First-principles data

r2SCAN run on Ti4FeCo3 (P4/mmm) finished: average volume per atom = 13.3 Å3/atom
r2SCAN+U+rVV10 run on MnTl2BrCl3 (No. 71) finished: average volume per atom = 29.2 Å3/atom
r2SCAN run on CaAl12O19 (P63mc) finished: average volume per atom = 9.2 Å3/atom
r2SCAN run on Zn3Rh4La2 (No. 64) finished: average volume per atom = 17.9 Å3/atom